We ran rev-vdW-DF2 on the band of the antisymmetric Si-Cl stretch of Cl bonded to Si (mixed with the skeletal bend at Si bonded to three Cl and O; the lower in wavenumber of 2 such; one mode per cell) at the reacting site after the step O-H* + SiCl4 → O-SiCl3* + HCl on a-SiO2 (4.1 OH/nm²) (cell area 1.5 nm²) (remark: not checked against measurements; one small patch, and a learned potential made the glass; the product may have lower forms) and found that its infrared intensity (per cell, field normal to the surface) is 57 km/mol. We ran optB88-vdW//rev-vdW-DF2 on the reaction Sc(Me-amd)Cp2(g) + 3 Al(C2H5)3(g) → Al3Sc(s) + 12/5 CpH(g) + 9 C2H4(g) + 2 HCN(g) + 29/5 H2(g) (Me-amd: N,N'-dimethylacetamidinate) (remark: this method missed its lab check, putting depositions too far uphill) and found that its electronic reaction energy is 14.67 eV, its reaction free energy with each gas at 1 bar (200 °C) is 3.25 eV, its reaction free energy with each gas at 1 bar (300 °C) is 1.26 eV and its reaction free energy with each gas at 1 bar (400 °C) is -0.72 eV. When the gas-phase dissociative ionization e⁻ + GaMe3(NCMe) → GaMe3⁺ + MeCN + 2 e⁻ (NCMe: acetonitrile) is calculated with PBE0-D3(BJ)//ωB97X-D3(BJ) (remark: not checked against measurements), the thermochemical threshold energy at 0 K is 8.87 eV. We ran B2GP-PLYP-D3(BJ)//ωB97X-D3(BJ) on the gas-phase electron-impact dissociative ionization ClF + e⁻ → Cl⁺ + F + 2e⁻ (remark: not checked against measurements) and found that its thermochemical threshold energy at 0 K is 15.31 eV. We ran transition-state theory on optB88-vdW//r2SCAN+rVV10 on the reaction C6H9* + H* → BuCCH at a full inhibitor layer of 1-hexyne (bound by BuCCH + OH* → C6H9* + H2O; 5.0 per nm²) on amorphous HfO2 with 6.7 OH per nm² (1.19 nm² cell) (remark: r2SCAN+rVV10 missed its lab check on layers' densities and losses; one patch of a glass that a learned potential made; the reference surface relaxed to a lower form) and found that its Arrhenius activation energy of the forward reaction (250 °C) is 0.51 eV, its log10 of the rate constant of the forward reaction in s⁻¹ (250 °C) is 8.7, its log10 of the reverse rate constant in s⁻¹ (250 °C) is 5.7 and its log10 of the rate constant of desorption of the gaseous product in s⁻¹ (250 °C) is 11.1. When an O atom (bonded to 1 In, 1 Ga and 1 Zn; 3.62 Å from the defect) at an O vacancy holding one H (charge -1; as H on metal; the missing O was bonded to 3 Ga and 1 Zn; nearest metals Ga at 2.0 Å, Ga at 2.2 Å, Ga at 2.4 Å, Zn at 2.4 Å and Ga at 3.0 Å) in amorphous InGaZnO_x (In/Ga/Zn molar ratio 1/3/2) is calculated with DFT-r2SCAN (remark: not checked against measurements; a learned potential made the glass; it may ionize in a larger cell; metals trap two of the electrons, and in HSE06 such forms are almost never as stable as charge +1; includes a lasting rearrangement of the glass; without the cell's charged background, about 0.2 eV higher per unit of positive charge; with the core hole its sign may differ), the initial-state O 1s binding-energy shift (relative to its element's mean in the defect-free film) is -0.55 eV and the initial-state O 1s binding-energy shift (relative to the same atom without the defect) is 0.02 eV. When the short-circuited TaN(111)/wz-ZnO(0001)/TaN(111) heterostructure with each electrode terminated by its Ta plane (t = 8 cation layers, B1 TaN strain-matched to the film, single-domain state) is calculated with r2SCAN+rVV10 (remark: not checked against measurements; an interface reacted; carriers spilled into the film in r2SCAN+rVV10, so barriers and fields reflect a pinned band edge, not the interface), the out-of-plane polarization in the film's middle as a share of the bulk's is 100 %. When an O atom (bonded to 1 In and 2 Ga at 1.83 to 2.14 Å) (the 2nd highest in coupling of 3 such) in amorphous InGaZnO_x (In/Ga/Zn molar ratio 1/4/1) (quenched structure 2, no defects) is calculated with DFT-r2SCAN (remark: such values missed their lab check; a learned potential made the glass), the quadrupole coupling C_Q of ¹⁷O is 6.25 MHz and the field-gradient asymmetry η is 0.37. When gaseous CF3CN (name: trifluoroacetonitrile) is calculated with B2GP-PLYP-D3(BJ)//ωB97X-D3(BJ), the vertical ionization energy is 14.29 eV, the adiabatic ionization energy is 13.78 eV and the adiabatic electron affinity is 0.00 eV. We ran r2SCAN+rVV10 on BMe3 adsorbed on Si0.5Ge0.5(100)-(2×1), with one H on each dimer atom (molecular adsorption, coverage 0.82 nm⁻²) (remark: one random arrangement of the alloy) and found that its net Bader charge on the adsorbate is -0.03 e and its vacuum level shift on adsorption is -0.04 eV. When the reaction Mo(cyclo[C(CHCH3)CHCHCHCHCH])(PhEt)* → Mo(PhEt)* + cyclo[C(CHCH3)CHCHCHCHCH]* on Mo(321) (PhEt: ethylbenzene) is calculated with rev-vdW-DF2 (remark: this method puts whole depositions too far uphill; close to its periodic image, so may depend on the cell's size), the reaction energy (each species adsorbed separately) is -0.65 eV. We ran ωB97M-V//r2SCAN+rVV10 on the reaction Ni* + Cl* + H2O(g) → Ni(OH)* + HCl(g) at a top Ni atom (originally bonded to 5 Cl) on NiCl2(10-14) (1.44 nm² surface cell) (remark: not checked against measurements) and found that its reaction energy of the ligand's uptake is 0.26 eV. When gaseous TaH (name: tantalum monohydride) is calculated with CCSD(T)//ωB97X-D3(BJ) (remark: not checked against measurements; a ground state's spin is unsure), the vertical electron affinity is 0.74 eV and the adiabatic electron affinity is 0.79 eV. We ran transition-state theory on ωB97M-V//r2SCAN+rVV10 on the reaction O-H* + Ru(tmm)(CO)3 → O-Ru(CO)3(tmm·H)* (Ru(tmm)(CO)3 = tricarbonyl(trimethylenemethane)ruthenium) at a full inhibitor layer of butanethiol (bound by BuSH + OH* → C4H9S* + H2O; 2.7 per nm²), less one molecule per cell, on amorphous TiO2 surface with an OH density of 4.1 nm⁻² (lateral cell area 1.46 nm², under 10 Pa of gas) (remark: not checked against measurements; one patch of a glass that a learned potential made; the product can fall back, so it assumes a further step that takes 1 s; with estimated vibrations) and found that its log10 of the net rate per site in s⁻¹, ignoring competing reactions (150 °C) is -5.4, its log10 of the net rate per site in s⁻¹, ignoring competing reactions (250 °C) is -4.9 and its log10 of the net rate per site in s⁻¹, ignoring competing reactions (350 °C) is -6.2. When the gas-phase dissociative ionization e⁻ + MoCpH → MoH⁺ + Cp + 2 e⁻ is calculated with ωB97M-V//ωB97X-D3(BJ) (remark: not checked against measurements; a ground state's spin is unsure), the thermochemical threshold energy at 0 K is 10.61 eV. We ran CCSD(T)//ωB97X-D3(BJ) on F-atom loss on electron ionization of gaseous PHF (products: PH⁺ + F + 2 e⁻) (remark: not checked against measurements) and found that its thermochemical threshold energy at 0 K is 14.76 eV.